Calculated properties

PET-MAD (on structures that it relaxed, not DFT) gives the (0001) surface of In2Hf4N3 (R-3m) an energy barrier for dissociating gaseous H2 on the surface from a machine learning force field (MLFF), with structures optimised by the same model of 0.91 eV.
PET-MAD (on structures that it relaxed, not DFT) gives the (0001) surface plane of C2Sn3Ti4 (P-6m2, #187) an energy barrier for dissociating gaseous H2 on the surface from a machine learning force field (MLFF), with structures optimised by the same model of 1.00 eV and a H2 dissociation barrier from the adsorbed state, with energies and relaxed structures from a machine-learned interatomic potential of 1.14 eV.
PET-MAD, on structures that it relaxed and DFT didn't predicts that the (103) surface plane of ErGe2Ni2 (I4/mmm, #139) (remark: on (103), nearest to Ni) has an energy barrier for dissociating gaseous H2 on the surface from a machine learning force field (MLFF), with structures optimised by the same model of 0.06 eV, a H2 dissociation barrier from the adsorbed state, with energies and relaxed structures from a machine-learned interatomic potential of 0.42 eV, an ETS for H2 dissociation (relaxed and evaluated with an ML potential) of 0.06 eV and a dissociative adsorption energy of H2 with fragments on neighboring sites, relaxed and evaluated with a machine-learned potential of -0.05 eV.
PET-MAD (on structures that it relaxed, not DFT) gives the (100) surface plane of Ca3Mg4Si4 (Immm, #71) an energy barrier for dissociating gaseous H2 on the surface from a machine learning force field (MLFF), with structures optimised by the same model of 0.17 eV.
PET-MAD (on structures that it relaxed, not DFT) predicts that the (001) surface plane of Au3NTh (P4/nmm, #129) has an energy barrier for dissociating gaseous H2 on the surface from a machine learning force field (MLFF), with structures optimised by the same model of 0.70 eV and a H2 dissociation barrier from the adsorbed state, with energies and relaxed structures from a machine-learned interatomic potential of 0.84 eV.
PET-MAD (on structures that it relaxed, not DFT) gives the (0001) surface plane of BiCInZr2 (R3m, #160) an energy barrier for dissociating gaseous H2 on the surface from a machine learning force field (MLFF), with structures optimised by the same model of 0.67 eV.
PET-MAD (on structures that it relaxed, not DFT) predicts that the (121) surface plane of Cu4Si4Y3 (Immm, #71) has an energy barrier for dissociating gaseous H2 on the surface from a machine learning force field (MLFF), with structures optimised by the same model of 0.22 eV and a H2 dissociation barrier from the adsorbed state, with energies and relaxed structures from a machine-learned interatomic potential of 0.35 eV.
PET-MAD (on structures that it relaxed, not DFT) predicts that the (103) surface plane of Ge2LaPd2 (I4/mmm, #139) has an energy barrier for dissociating gaseous H2 on the surface from a machine learning force field (MLFF), with structures optimised by the same model of 0.17 eV and a H2 dissociation barrier from the adsorbed state, with energies and relaxed structures from a machine-learned interatomic potential of 0.23 eV.
PET-MAD (on structures that it relaxed, not DFT) predicts that the (001) surface plane of GaReW (P4/nmm, #129) has an energy barrier for dissociating gaseous H2 on the surface from a machine learning force field (MLFF), with structures optimised by the same model of 0.61 eV.
PET-MAD (on structures that it relaxed, not DFT) predicts that the (110) surface plane of AgAuZr (I4mm, #107) has an energy barrier for dissociating gaseous H2 on the surface from a machine learning force field (MLFF), with structures optimised by the same model of 0.03 eV and a H2 dissociation barrier from the adsorbed state, with energies and relaxed structures from a machine-learned interatomic potential of 0.44 eV.
PET-MAD (on structures that it relaxed, not DFT) gives the (01-12) surface plane of AlLaSi2 (P-3m1, #164) an energy barrier for dissociating gaseous H2 on the surface from a machine learning force field (MLFF), with structures optimised by the same model of 0.25 eV and a H2 dissociation barrier from the adsorbed state, with energies and relaxed structures from a machine-learned interatomic potential of 0.46 eV.
PET-MAD (on structures that it relaxed, not DFT) gives the (112) surface of LaCu2Sn2 (P4/nmm) an energy barrier for dissociating gaseous H2 on the surface from a machine learning force field (MLFF), with structures optimised by the same model of 0.07 eV and a H2 dissociation barrier from the adsorbed state, with energies and relaxed structures from a machine-learned interatomic potential of 0.18 eV.